compound & space group & system & method & result \\
\hline
NbSn & P6$_3$/mmc & - & r2SCAN meta-GGA & density 7.61 g/cm³; energy above competing phases 415 meV/atom; cohesive energy 4.60 eV/atom; states at Fermi level 0.72 per eV per atom \\
K$_2$TeO$_3$ & P-3 & - & Meep, on r2SCAN with the gap of HSE06 & efficiency of a flat lens's zone at 365 nm 36.9 % \\
La$_3$Ni$_2$Si$_3$ & Cmcm & - & r2SCAN meta-GGA & bulk modulus 81 GPa \\
Ba4Ag3Zn & Pmm2 & - & r2SCAN+rVV10 & bulk modulus 23 GPa \\
Ag$_2$InAlTe$_4$ & I-4 & - & Boltzmann equation in r2SCAN+rVV10 & ratio of the best direction's lattice thermal conductivity to the worst's at 300 K by the Boltzmann equation in r2SCAN 1.08; lattice thermal conductivity in its worst direction at 300 K by the Boltzmann equation in r2SCAN 1.38 W/(m K); mean width of the phonons, as a share of their frequency, in r2SCAN with dispersion forces at 300 K 3.8 %; mean lattice thermal conductivity at 300 K by the Boltzmann equation in r2SCAN 1.45 W/(m K) \\
BaTi2Nb2O6 & I4/mmm & temperature: 300 & Boltzmann equation in r2SCAN & mean width of the phonons, as a share of their frequency, in r2SCAN at 300 K 1.7 %; share of the lattice thermal conductivity that is tunnelling between modes at 300 K by the Boltzmann equation in r2SCAN 5.56 % \\
Cu3Au-type HfRh$_3$ & - & - & r2SCAN meta-GGA & density 13.47 g/cm³; cohesive energy 6.45 eV/atom; states at Fermi level 0.802 per eV per atom \\
Y8C3N & R-3m & - & GGA-PBEsol & density 4.85 g/cm³; energy above competing phases 1 meV/atom; states at Fermi level 0.68 per eV per atom \\
FeSiB & C2/m & - & r2SCAN meta-GGA & bulk modulus 212 GPa \\
hcp Dy & - & - & Meep, on r2SCAN & wire-grid extinction ratio at 365 nm 24.0 dB; wire-grid transmittance at 365 nm 68 % \\
Sc3AsS2 & Immm & - & r2SCAN with the coupling to phonons & Sommerfeld coefficient γ in r2SCAN, with any correction for spin-orbit coupling 9.05 mJ/(mol K²) \\
chalcopyrite AgInS$_2$ & - & (110) surface plane & r2SCAN+rVV10 & surface energy 0.56 J/m² \\